Computed values

formula & space group & functional & remark & energy at which direct absorption first reaches 1 per micrometre [eV] & calculated offset of the absorption onset above the band gap [eV] & energy at which direct absorption first reaches 10 per micrometre [eV] & α at 589 nm (direct transitions only) [per μm] & ideal PCE at 0.5 μm absorber thickness (direct transitions only) [%] \\
\hline
Mg2FeF6 & P42/mnm & r²SCAN+U shifted to the HSE06 gap & - & 7.60 & 3.26 & 8.59 & 0.00 & 0.0 \\
MgCoMnF6 & P-31c & r²SCAN+U shifted to the HSE06 gap & - & 6.03 & 1.10 & 8.48 & 0.00 & 0.0 \\
buergerite (NaFe3Al6Si6O21(BO3)3F) & - & r²SCAN+U shifted to the HSE06 gap & - & 4.11 & 0.24 & 4.25 & 0.00 & 0.0 \\
PbZn(SeO4)2 & R-3 & r²SCAN shifted to the HSE06 gap with spin–orbit coupling & - & 5.25 & 0.38 & 5.44 & 0.00 & 0.0 \\
calcite-type ScBO3 & R-3c & r²SCAN shifted to the HSE06 gap & - & 6.33 & 0.03 & 6.79 & 0.00 & 0.0 \\
PbGe(PO4)2 & C2/c & r²SCAN shifted to the HSE06 gap with spin–orbit coupling & - & 5.76 & 0.32 & 5.91 & 0.00 & 0.0 \\
Rb2CuHgF6 & I4/mmm & r²SCAN shifted to the HSE06 gap & - & 3.66 & 0.05 & 3.77 & 0.00 & 0.7 \\
C2HCl5 & P21/c & r²SCAN+rVV10 shifted to the HSE06 gap & - & 6.43 & 0.25 & 6.64 & 0.00 & 0.0 \\
Cs2CdBr2Cl2 & I4/mmm & r²SCAN+rVV10 shifted to the HSE06 gap & - & 4.40 & 0.34 & 5.16 & 0.00 & 0.0 \\
AlUTiO6 & P-31c & r²SCAN+U shifted to the HSE06 gap & - & 4.49 & 0.94 & 4.87 & 0.00 & 0.1 \\
Rb2SrPu3O12 & P-1 & r²SCAN shifted to the HSE06 gap & - & 2.81 & 0.08 & 3.61 & 0.00 & 6.1 \\
Tl2BiAuBr6 & P1 & r²SCAN+rVV10 shifted to the HSE06 gap & - & 3.39 & 0.29 & 3.75 & 0.00 & 1.9 \\
PrSmO2Cl2 & P4mm & r²SCAN shifted to the HSE06 gap & 4f levels left out & 6.69 & 0.62 & 6.91 & 0.00 & 0.0 \\
TlPb2Cl5 & P21/c & r²SCAN+rVV10 shifted to the HSE06 gap & - & 4.35 & 0.17 & 4.67 & 0.00 & 0.0 \\
Fr2ZrTe3O12 & R-3m & r²SCAN shifted to the HSE06 gap & - & 4.11 & 0.66 & 4.57 & 0.00 & 0.0 \\
NaCaMgCrSi4O12 & C2 & r²SCAN+U shifted to the HSE06 gap & - & 5.32 & 0.19 & 7.06 & 0.00 & 0.0 \\
Hg3SnTe2F6 & P-3m1 & r²SCAN+rVV10 shifted to the HSE06 gap & - & 3.55 & 0.21 & 3.61 & 0.00 & 1.0 \\
BaPb2Br6 & P-31m & r²SCAN shifted to the HSE06 gap with spin–orbit coupling & - & 3.55 & 0.21 & 3.82 & 0.00 & 1.1 \\
Cs3HgMn2Cl9 & R-3m & r²SCAN+U+rVV10 shifted to the HSE06 gap & - & 4.33 & 0.53 & 5.25 & 0.00 & 0.0 \\
AgBO2 & C2/m & r²SCAN shifted to the HSE06 gap & - & 4.13 & 0.91 & 4.92 & 0.00 & 0.7 \\
MnFeSiO4 & Pnma & r²SCAN+U shifted to the HSE06 gap & - & 4.08 & 1.05 & 4.72 & 0.00 & 0.3 \\
KDy(SeO4)2 & P-3 & r²SCAN shifted to the HSE06 gap & 4f levels left out & 6.60 & 0.55 & 7.09 & 0.00 & 0.0 \\
K5AlW6O22 & C2 & r²SCAN shifted to the HSE06 gap & - & 5.34 & 0.17 & 5.61 & 0.00 & 0.0 \\
Sr2FeF7 & P21/c & r²SCAN+U shifted to the HSE06 gap & - & 5.47 & 0.03 & 6.15 & 0.00 & 0.0 \\